zinc-blende CdSe, ε_[110] = -1.5%, uniaxial | DFT (PBEsol) (remark: without LO-TO splitting) | top zone-centre optical mode 170 cm^-1; vs experiment: unstrained CdSe (zincblende, F-43m): zone-centre TO phonon 169 cm⁻¹ (300 K)
cubic ZrV₄W in #216, 3 GPa | HISS (remark: without LO-TO splitting) | top zone-centre optical mode 313 cm^-1